A neutral O vacancy in WO3 (Pm-3m) (32-atom cell, W-rich) was studied in r²SCAN (remark: doubtful), where its formation energy E_f equals 0.81 eV.

Within GGA-PBEsol, trigonal InGaAl2P4(11-20) surface (P3m1, trigonal) (9.8 Å thick film) is found to have a surface energy of 0.74 J/m^2.

monoclinic MgZnCdO3 (Cm, monoclinic) was studied in r²SCAN, where its average distance between Zn and its 4 nearest neighbours equals 1.973 Å and its average distance between Cd and its 4 nearest neighbours equals 2.180 Å.

monoclinic In4GaP2Sb3 (Cm, monoclinic) was studied in r²SCAN, where its formation energy from the elements equals -0.24 eV per atom.

orthorhombic FeCoPt(100) surface (Imm2, orthorhombic) (5.3 Å thick film) was studied in EAM (force field), where its surface energy equals 2.66 J/m^2.

A neutral Sn-on-Ti antisite in Ba2TiSnO6 (Fm-3m) (40-atom cell, from the pure elements) was studied in MACE-MPA-0+D3(BJ) (machine-learned potential), where its formation energy E_f equals 4.57 eV.

monoclinic In3Se2S (Cm, monoclinic) was studied in r2SCAN+D3(BJ), where its mean interlayer d-spacing equals 8.346 Å.

Within GGA-PBE, an Al substitutional on Ge in monoclinic GeSi4 (C2/m, monoclinic) (1 of 6 replaced) is found to have a substitution energy E_sub of 0.68 eV.

monoclinic Al6As5P(010) surface (Cm, monoclinic) (12.1 Å thick film) was studied in HSE06@PBE, where its calculated band gap Eg equals 1.72 eV.

Within GGA-PBEsol, ilmenite zinc metastannate(0001) surface (9.5 Å thick film) is found to have an EA of 5.23 eV.

A neutral vacant Li site in trigonal LiAu2 (P-3m1, trigonal) (+1.2% biaxial strain in the (0001) plane (cubic {111}), 27-atom supercell, Li-rich conditions) was studied in r2SCAN+SOC (remark: doubtful: it includes the strain energy of another functional's geometry), where its formation energy E_f equals 1.17 eV.

trigonal CoAu3Cu2Sn6 (P-3m1, trigonal) was studied in GGA-PBEsol, where its a equals 4.166 Å, its unit-cell edge length c equals 15.93 Å, its density ρ equals 10.33 g/cc, its mean nearest-neighbour (NN) spacing equals 2.633 Å and its closest atom–atom distance equals 2.419 Å.